First-principles data

When LiTlCuBr4 (space group P-1) is calculated with r2SCAN+U+rVV10, the cell volume per atom is 28.4 A^3/atom.

When Hf2ZrCo3 (space group P4/mmm, no. 123) is calculated with DFT-r2SCAN, the incompressibility is 145 GPa.